According to GGA-PBEsol, PtMg2 (space group C2/c) has a lowest zone-centre optic mode frequency (negative when imaginary) of 69.87 cm^-1, a λe-ph of 0.246 and an electron mean free path λ (300 K) of 16.95 nm. According to HSE, CaFe2O4-type Sc2SrO4 has a lowest zone-centre optic mode frequency (negative when imaginary) of 89.21 cm^-1. According to r²SCAN, BeZn2CdSeTe3 (space group Pm) has a lowest zone-centre optic mode frequency (negative when imaginary) of 37.94 cm^-1, an average high-frequency dielectric constant of 7.271 and a mean long-wavelength refractive index of 2.696. At the HSE level, orthorhombic PtSi (space group Pnma) (+3% biaxial strain in the (100) plane) shows a lowest zone-centre optic mode frequency (negative when imaginary) of -33.72 cm^-1. According to r²SCAN, B2PAs (space group I-42d) has a lowest zone-centre optic mode frequency (negative when imaginary) of 224.3 cm^-1, an average high-frequency dielectric constant of 9.124 and a mean long-wavelength refractive index of 3.021. According to r²SCAN, HfNi2Si2 (space group I4/mmm) has a lowest zone-centre optic mode frequency (negative when imaginary) of 138.9 cm^-1. According to MACE-MPA-0 (machine-learned potential), InCd2Pt (space group P4/mmm) has a lowest zone-centre optic mode frequency (negative when imaginary) of 45.83 cm^-1. According to PET-MAD-S 1.6+D3(BJ) (machine-learned potential), Mg4Cl3FAt4 (space group I-42m) has a lowest zone-centre optic mode frequency (negative when imaginary) of -103.0 cm^-1. At the r²SCAN+rVV10 level, MoZr2S6 (space group C2/m) shows a lowest zone-centre optic mode frequency (negative when imaginary) of 61.77 cm^-1. At the HSE level, TlAgSe2 (space group R-3m) ((11-20) plane strained biaxially by +1.2%) shows a lowest zone-centre optic mode frequency (negative when imaginary) of -69.73 cm^-1. According to r²SCAN, Sn3HfO8 (space group P-4m2) ([001] axis strained uniaxially by -1%) has a lowest zone-centre optic mode frequency (negative when imaginary) of 45.52 cm^-1, an average high-frequency dielectric constant of 3.781, a mean long-wavelength refractive index of 1.944 and an extraordinary minus ordinary refractive index of 0.022. According to r²SCAN, ZnCd2Al2S6 (space group P1) has a lowest zone-centre optic mode frequency (negative when imaginary) of 51.77 cm^-1, an average high-frequency dielectric constant of 4.808 and a mean long-wavelength refractive index of 2.193.